We ran r2SCAN+rVV10 on La2USe5 [Pnma, No. 62] and found that its distance to the next valence band of its spin is 0.17 eV.